r2SCAN run on BaMg2Ag4Si2 in P4/mmm finished: phonon-limited resistivity at 300 K along the best direction in r2SCAN = 14.23 μΩ cm, ratio of the highest to the lowest resistivity by direction in r2SCAN = 1.41, phonon-limited resistivity at 77 K by Ziman's formula in r2SCAN = 2.64 μΩ cm, rise of the phonon-limited resistivity with temperature at 300 K in r2SCAN = 0.364 % per K, Drude lifetime of the electrons at 300 K in r2SCAN = 14.2 fs, plasma energy in r2SCAN = 4.67 eV
r2SCAN run on HoScB4 in Pbam finished: phonon-limited resistivity at 300 K along the best direction in r2SCAN = 29.73 μΩ cm
r2SCAN run on CaBeAl3 in I4mm finished: phonon-limited resistivity at 300 K along the best direction in r2SCAN = 6.79 μΩ cm, ratio of the highest to the lowest resistivity by direction in r2SCAN = 4.52, phonon-limited resistivity at 77 K by Ziman's formula in r2SCAN = 0.74 μΩ cm, rise of the phonon-limited resistivity with temperature at 300 K = 0.42 % per K, Drude lifetime of the electrons at 300 K in r2SCAN = 22.9 fs, plasma energy in r2SCAN = 4.83 eV
r2SCAN run on KCaPd2H4 in P4/mmm finished: phonon-limited resistivity at 300 K along the best direction in r2SCAN = 4.34 μΩ cm, ratio of the highest to the lowest resistivity by direction in r2SCAN = 5.75, phonon-limited resistivity at 77 K by Ziman's formula in r2SCAN = 0.46 μΩ cm, rise of the phonon-limited resistivity with temperature at 300 K = 0.70 % per K, Drude lifetime of the electrons at 300 K in r2SCAN = 28.3 fs, plasma energy in r2SCAN = 5.37 eV
r2SCAN run on PbThTe in I4/mmm finished: phonon-limited resistivity at 300 K along the best direction in r2SCAN = 9.10 μΩ cm, ratio of the highest to the lowest resistivity by direction in r2SCAN = 18.98, phonon-limited resistivity at 77 K by Ziman's formula in r2SCAN = 2.80 μΩ cm, rise of the phonon-limited resistivity with temperature at 300 K in r2SCAN = 0.343 % per K, Drude lifetime of the electrons at 300 K = 20.3 fs, plasma energy in r2SCAN = 4.26 eV
r2SCAN run on NbH (niobium monohydride) in Cccm finished: phonon-limited resistivity at 300 K along the best direction in r2SCAN = 8.75 μΩ cm, ratio of the highest to the lowest resistivity by direction in r2SCAN = 1.19, phonon-limited resistivity at 77 K by Ziman's formula in r2SCAN = 1.18 μΩ cm, rise of the phonon-limited resistivity with temperature at 300 K = 0.38 % per K, Drude lifetime of the electrons at 300 K in r2SCAN = 16.0 fs, plasma energy in r2SCAN = 5.73 eV
r2SCAN run on ThScB4 in P6/mmm finished: phonon-limited resistivity at 300 K along the best direction in r2SCAN = 13.24 μΩ cm, ratio of the highest to the lowest resistivity by direction in r2SCAN = 1.23, phonon-limited resistivity at 77 K by Ziman's formula in r2SCAN = 1.09 μΩ cm, rise of the phonon-limited resistivity with temperature at 300 K in r2SCAN = 0.49 % per K, Drude lifetime of the electrons at 300 K in r2SCAN = 20.6 fs, plasma energy in r2SCAN = 4.10 eV
r2SCAN run on Hf2SiAsTe2 in P-4m2 finished: phonon-limited resistivity at 300 K along the best direction in r2SCAN = 11.19 μΩ cm
r2SCAN run on cubic Laves phase TaBe2 finished: phonon-limited resistivity at 300 K along the best direction in r2SCAN = 28.79 μΩ cm, ratio of the highest to the lowest resistivity by direction in r2SCAN = 1, phonon-limited resistivity at 77 K by Ziman's formula in r2SCAN = 3.57 μΩ cm, rise of the phonon-limited resistivity with temperature at 300 K = 0.42 % per K, Drude lifetime of the electrons at 300 K in r2SCAN = 14.0 fs, plasma energy in r2SCAN = 3.48 eV
r2SCAN run on CaNiH3 in Pm-3m finished: phonon-limited resistivity at 300 K along the best direction in r2SCAN = 2.64 μΩ cm
r2SCAN run on Zr6RuBi2 in P-62m finished: phonon-limited resistivity at 300 K along the best direction in r2SCAN = 82.49 μΩ cm, ratio of the highest to the lowest resistivity by direction in r2SCAN = 4.17, phonon-limited resistivity at 77 K by Ziman's formula in r2SCAN = 35.64 μΩ cm, rise of the phonon-limited resistivity with temperature at 300 K in r2SCAN = 0.34 % per K, Drude lifetime of the electrons at 300 K in r2SCAN = 3.2 fs, plasma energy in r2SCAN = 3.01 eV
r2SCAN run on Ti3AlH in Pm-3m finished: phonon-limited resistivity at 300 K along the best direction in r2SCAN = 74.63 μΩ cm, ratio of the highest to the lowest resistivity by direction in r2SCAN = 1, phonon-limited resistivity at 77 K by Ziman's formula in r2SCAN = 8.24 μΩ cm, rise of the phonon-limited resistivity with temperature at 300 K in r2SCAN = 0.386 % per K, Drude lifetime of the electrons at 300 K in r2SCAN = 8.5 fs, plasma energy in r2SCAN = 2.79 eV
r2SCAN run on SrPd2As2 in I4/mmm finished: phonon-limited resistivity at 300 K along the best direction in r2SCAN = 19.15 μΩ cm, ratio of the highest to the lowest resistivity by direction in r2SCAN = 2.19, phonon-limited resistivity at 77 K by Ziman's formula in r2SCAN = 6.41 μΩ cm, rise of the phonon-limited resistivity with temperature at 300 K in r2SCAN = 0.344 % per K, Drude lifetime of the electrons at 300 K in r2SCAN = 7.0 fs, plasma energy in r2SCAN = 4.84 eV
r2SCAN run on BaNiGeN in P4/nmm finished: phonon-limited resistivity at 300 K along the best direction in r2SCAN = 71.38 μΩ cm, ratio of the highest to the lowest resistivity by direction in r2SCAN = 2.47, phonon-limited resistivity at 77 K by Ziman's formula in r2SCAN = 15.87 μΩ cm, rise of the phonon-limited resistivity with temperature at 300 K = 0.36 % per K, Drude lifetime of the electrons at 300 K in r2SCAN = 5.4 fs, plasma energy in r2SCAN = 3.20 eV
r2SCAN run on Ba3Ge2C6H3 in R3m finished: phonon-limited resistivity at 300 K along the best direction in r2SCAN = 11.96 μΩ cm, ratio of the highest to the lowest resistivity by direction in r2SCAN = 79.59, phonon-limited resistivity at 77 K by Ziman's formula in r2SCAN = 2.28 μΩ cm, rise of the phonon-limited resistivity with temperature at 300 K = 0.638 % per K, Drude lifetime of the electrons at 300 K in r2SCAN = 36.8 fs, plasma energy in r2SCAN = 2.73 eV
r2SCAN run on HfTiOs2 in P4/mmm finished: phonon-limited resistivity at 300 K along the best direction in r2SCAN = 4.42 μΩ cm, ratio of the highest to the lowest resistivity by direction in r2SCAN = 1.06, phonon-limited resistivity at 77 K by Ziman's formula in r2SCAN = 0.56 μΩ cm, rise of the phonon-limited resistivity with temperature at 300 K in r2SCAN = 0.379 % per K, Drude lifetime of the electrons at 300 K = 67.4 fs, plasma energy in r2SCAN = 4.01 eV
r2SCAN run on CsCl-type MgRh in Pm-3m finished: phonon-limited resistivity at 300 K along the best direction in r2SCAN = 4.39 μΩ cm, ratio of the highest to the lowest resistivity by direction in r2SCAN = 1, phonon-limited resistivity at 77 K by Ziman's formula = 0.77 μΩ cm, rise of the phonon-limited resistivity with temperature at 300 K in r2SCAN = 0.36 % per K, Drude lifetime of the electrons at 300 K in r2SCAN = 21.5 fs, plasma energy in r2SCAN = 7.21 eV
r2SCAN run on LaRu2P2 in I4/mmm finished: phonon-limited resistivity at 300 K along the best direction in r2SCAN = 26.54 μΩ cm, ratio of the highest to the lowest resistivity by direction in r2SCAN = 2.47, phonon-limited resistivity at 77 K by Ziman's formula in r2SCAN = 8.00 μΩ cm, rise of the phonon-limited resistivity with temperature at 300 K in r2SCAN = 0.36 % per K, Drude lifetime of the electrons at 300 K = 5.8 fs, plasma energy in r2SCAN = 4.36 eV
r2SCAN run on La3ThAs4 in Pm-3m finished: phonon-limited resistivity at 300 K along the best direction in r2SCAN = 27.48 μΩ cm, ratio of the highest to the lowest resistivity by direction in r2SCAN = 1, phonon-limited resistivity at 77 K by Ziman's formula in r2SCAN = 4.54 μΩ cm, rise of the phonon-limited resistivity with temperature at 300 K in r2SCAN = 0.36 % per K, Drude lifetime of the electrons at 300 K in r2SCAN = 17.9 fs, plasma energy in r2SCAN = 3.16 eV
r2SCAN run on BaNiSn2Sb in I4mm finished: phonon-limited resistivity at 300 K along the best direction in r2SCAN = 14.22 μΩ cm, ratio of the highest to the lowest resistivity by direction in r2SCAN = 4.91, phonon-limited resistivity at 77 K by Ziman's formula in r2SCAN = 3.79 μΩ cm, rise of the phonon-limited resistivity with temperature at 300 K in r2SCAN = 0.348 % per K, Drude lifetime of the electrons at 300 K in r2SCAN = 16.3 fs, plasma energy in r2SCAN = 3.94 eV
r2SCAN run on LiNi2Ge2 in P-3m1 finished: phonon-limited resistivity at 300 K along the best direction in r2SCAN = 9.29 μΩ cm, ratio of the highest to the lowest resistivity by direction in r2SCAN = 1.16, phonon-limited resistivity at 77 K by Ziman's formula = 1.44 μΩ cm, rise of the phonon-limited resistivity with temperature at 300 K in r2SCAN = 0.371 % per K, Drude lifetime of the electrons at 300 K in r2SCAN = 18.3 fs, plasma energy in r2SCAN = 5.11 eV
r2SCAN run on ThBN in Cmcm finished: phonon-limited resistivity at 300 K along the best direction in r2SCAN = 8.38 μΩ cm, ratio of the highest to the lowest resistivity by direction in r2SCAN = 23.49, phonon-limited resistivity at 77 K by Ziman's formula in r2SCAN = 1.32 μΩ cm, rise of the phonon-limited resistivity with temperature at 300 K = 0.47 % per K, Drude lifetime of the electrons at 300 K in r2SCAN = 13.3 fs, plasma energy in r2SCAN = 4.85 eV
r2SCAN run on Zr2TcIn in P4/mmm finished: phonon-limited resistivity at 300 K along the best direction in r2SCAN = 31.37 μΩ cm
r2SCAN run on Mg3Rh3Pb in R-3m finished: phonon-limited resistivity at 300 K along the best direction in r2SCAN = 7.94 μΩ cm